At the r2SCAN+rVV10 level, antipolar Pbca-ZrO2 with 6.25% of the host cations replaced by magnesium and 3.12% of the oxygen sites left vacant to compensate (in-plane lattice fixed to the polar phase's (111) plane at -2% biaxial strain, most stable orientation of this phase, one Zr30Mg2O62 special quasirandom structure) shows an effective coordination number of Mg of 5.7, a mean bond length of Mg of 2.111 Å, an effective coordination number of Zr of 6.7, a mean bond length of Zr of 2.135 Å, an effective coordination number of O of 3.4 and a mean bond length of O of 2.133 Å.